Calculated properties

amorphous In-Ga-Zn oxide (In:Ga:Zn = 1:4:1), Ga atom (with a share of the trapped electrons; neighbours O at 1.89, 1.89 and 1.99 Å; nearest metal Ga at 2.43 Å; 1.57 Å from the defect) at an O vacancy (charge 0; the missing O was bonded to 3 Ga; nearest metals Ga at 1.5 Å, Ga at 1.6 Å, Ga at 2.6 Å, Ga at 3.5 Å and Zn at 3.5 Å) by r2SCAN meta-GGA (remark: such values missed their lab check; a learned potential made the glass) => nuclear quadrupole coupling constant C_Q of ⁷¹Ga -22.1 MHz, electric field gradient asymmetry parameter 0.81
W on Zn's site near the interface of amorphous HfO2 on amorphous InGaZn4O7, 0.3 Å into the amorphous HfO2 from interface 1 by r2SCAN meta-GGA (remark: one site in one model; one charge is only metastable; includes a wider rearrangement of the stack; the same calculation in HSE06 missed its lab check) => E(+4/+3) − EV, with EV of amorphous InGaZn4O7 2.67 eV, E(+3/+2) − EV, with EV of amorphous InGaZn4O7 2.69 eV
otherwise chlorine-covered, 2×1-reconstructed (001) surface of silicon, reaction F* + H* → HF(g) (recombinative desorption) at the two atoms of one dimer (Si-F and Si-H), in-plane supercell area of 2.36 nm² by HSE06-D3(BJ)//r2SCAN+rVV10 with a ωB97M-V cluster correction (remark: not checked against measurements) => ΔE_rxn (to separated products) 3.23 eV, ΔE_rxn to the adsorbed products, prior to product desorption 2.68 eV, volatile by-product desorption energy 0.55 eV
the aqueous cleavage of the In-O bond of In(OH)2(H2O)-OGa(OH)2(H2O) (a cluster model of an oxide of In, Ga, Zn or Sn, such as IGZO or ITO) by HCl, 3 further explicit waters, etchant at 1 mol/L, its parts already together, a path on which the metal first binds the new group by ωB97M-V/SMD//B3LYP-D4 (remark: this method missed its lab check; includes the metal's uptake of water; the metal may hold too few waters; forms with a further bridge, which can be much lower, were left out) => G(TS1) − G(separated reactants) for In–Cl formation at 25 °C -73.5 kJ/mol, ΔGPC relative to isolated reactants (T = 25 °C) -94.7 kJ/mol
zincblende gallium arsenide (F-43m, cubic), (O_As + H_i) complex, charge +1, spin 1/2, about Cs symmetry, nucleus: Ga with 4 As at 2.45 Å, 3.93 Å from the atom with the most spin, mean of 2 alike by HSE06 hybrid DFT (remark: this charge is never the stable one; the isotropic part lacks core polarization) => smallest-magnitude principal value of the ⁶⁹Ga hyperfine tensor 71.8 MHz, intermediate-magnitude principal value of the ⁶⁹Ga hyperfine tensor 73.3 MHz, ⁶⁹Ga principal hyperfine coupling constant (largest in magnitude) 89.6 MHz
the gas-phase abstraction Rh(EtCp)(CO)2 + OH → Rh(cyclo[C(CH2CH2)CHCHCHCH])(CO)2 + H2O by PW6B95-D3(BJ)//ωB97X-D3(BJ) (remark: the same calculation in ωB97M-V missed its lab check on transition metals' reaction enthalpies) => enthalpy change of the reaction at 298 K -65.8 kJ/mol
cubic BN (F-43m) containing 5.3×10²¹ cm⁻³ substitutional S on N sites (6.25% site fraction), neutral dopants arranged periodically, fixed undoped r2SCAN cell, without spin-orbit interaction by TASK on r2SCAN geometries (remark: the same calculation in HSE06 missed its lab check) => optical effective mass of the conduction electrons 0.484 mₑ, ħω_p 3.89 eV
antipolar orthorhombic Pbca Hf0.5Zr0.5O2 with a zinc cation fraction of 3.12% and a compensating oxygen-vacancy concentration of 1.56% of O sites, lattice-matched to the polar phase's (111) plane under +2% biaxial strain, own minimum-energy orientation, cation disorder from a single Zr16Hf15ZnO63 SQS by HSE06 on r2SCAN+rVV10 geometries (remark: not checked against measurements) => HOMO energy relative to the polar Pca2_1 film, anion-aligned -0.07 eV, conduction band edge relative to that of the polar Pca21 film, with levels aligned at the anions 0.03 eV
F replacing a dangling-bond O with a single Hf back bond near the interface between amorphous HfO2 and monolayer MoS2, distance from interface 1 into the amorphous HfO2: 2.0 Å by HSE06+D3(BJ) (remark: one site in one model; shallow levels aren't counted) => lowest-energy charge state throughout the monolayer MoS2 gap 0.00 e
gallium zinc oxide (amorphous, 1 Ga per 1 Zn), O atom (neighbours Zn at 1.87 Å (which has 4 O), Zn at 2.01 Å (4 O), Zn at 2.01 Å (4 O), Zn at 2.08 Å (4 O)), no defects, quench no. 8, restructured to lower energy, spectral broadening 1 eV, energy calibration based on the experimental peak position of ZnO by r2SCAN with half a core hole (remark: not checked against measurements; a learned potential made the glass) => O K-edge absorption cross section at the 1st of 3 peaks 1.09 Mb, maximum cross-section σ_max of O K-edge absorption peak 2 of 3 0.93 Mb, oxygen K-edge X-ray absorption cross section at peak 3 of 3 0.59 Mb
gallium zinc oxide (amorphous, 1 Ga per 5 Zn), O atom (bonded to 1 Ga and 2 Zn; 2.35 Å from the defect) at an O vacancy holding one H (charge -1; as H on metal; the missing O was bonded to 1 Ga and 3 Zn; nearest metals Zn at 1.6 Å, Zn at 2.2 Å, Zn at 2.2 Å, Ga at 2.3 Å and Zn at 3.3 Å) by LAK on r2SCAN geometries (remark: such values missed their lab check; a learned potential made the glass; it may ionize in a larger cell; metals trap two of the electrons, and in HSE06 such forms are almost never as stable as charge +1) => ¹⁷O quadrupole coupling constant (C_Q) 3.53 MHz
(100) surface of aluminum, initially bare, with 3.1 fluorine atoms added per square nanometer, recoil ejection of AlF from the surface, kick along the outward normal to the group AlF as a whole with ligands that it shared with its neighbours, which has 7 Al-Al and 1 F-Al bonds to the surface and whose Al lies 3.82 Å below the highest atom, 1.27 nm² cell at 0 K by r2SCAN meta-GGA (remark: this method missed its lab check on differences between elements' cohesive energies) => energy to remove a neutral AlF fragment to infinity without any relaxation 4.93 eV
hydrogenated amorphous silicon carbonitride (a-SiCN:H, 21 at.% H, Si46N32C26H28 cell), reaction Si-N + H2 → Si-H + H-N of one molecule with one Si-N bond, one typical bond, r = 1.79 Å, θ(Si–N–Si) = 115°/124° to it, nearest neighbors of attacked Si: 4 N, of leaving N: 3 Si by r2SCAN+rVV10 (remark: this method missed its lab check on reaction energies; the glass is a bond-switching model; this glass's gap and easiest reactions may be those of defects) => reaction Gibbs energy at 25 °C and 1 bar partial pressure of each gas 2.07 eV, reaction Gibbs energy at 400 °C and 1 bar partial pressure of each gas 2.57 eV, reaction Gibbs energy at 900 °C and 1 bar partial pressure of each gas 3.25 eV
GaAlSb2 (P-4m2), Bi on Al's site, an ordered alloy by G₀W₀@r2SCAN + r2SCAN+rVV10 relaxation energies (remark: spin-orbit coupling matters here, and is left out; not converged with the cell's size; not checked against measurements) => (+1/0) CTL above the VBM 0.63 eV
inward transport of atomic chlorine at the NbSi2 (10-12) facet terminated by silicon, Cl areal density 1.0 nm⁻², initial state: most stable surface site, final state: most stable subsurface site no deeper than 2.15 Å by RPBE on rescaled rev-vdW-DF2 geometries (remark: not checked against measurements; a host atom moved far off its site; a lower route may have been missed) => overall activation energy (no ZPE) 6.78 eV
m-zirconia, (Ti_Zr + V_O) complex, charge -1, spin 1/2, on the O site with 3 Zr at a mean 2.09 Å, about C1 symmetry, nucleus: Zr with 6 O at 2.04 to 2.29 Å, 3.36 Å from the atom with the most spin by DD-PBE0 on HSE06 geometries (remark: hardly checked against measurements for such a metal; the isotropic part is numerically unsure by about 3 MHz; the isotropic part lacks core polarization) => ⁹¹Zr Fermi contact term A_iso 15.1 MHz